DFT results

zirconium(III) nitride (ZrN) (#225), uniaxial tension along [111] superimposed on a constant hydrostatic tensile stress of 2 GPa, other stress components relaxed, stress and strain relative to the hydrostatic state / DFT-r2SCAN / strain enthalpy (at 1% tensile strain): 1.2 meV/atom / strain enthalpy (at 2.5% tensile strain): 7.6 meV/atom / strain enthalpy (at 5% tensile strain): 30.0 meV/atom / strain enthalpy (at 7.5% tensile strain): 66.8 meV/atom / strain enthalpy (at 10% tensile strain): 117.6 meV/atom / strain enthalpy (at 12.5% tensile strain): 181.6 meV/atom